Simulation summary

Q³ α-cristobalite SiO2(101) surface (4.9 SiOH nm⁻²), band of the Si-O stretch of O bonded to Ru and Si (one mode per cell) at the reacting site before the step O-Ru(C5H5)(CO)2* + H2O → O-Ru(OH)(CO)2* + CpH (earlier: RuCpEt(CO)2 binds at O-H and loses Et as C2H6), 1.6 nm² cell
functional: PBEsol
bond length averaged over the stretching bonds: 1.615 Å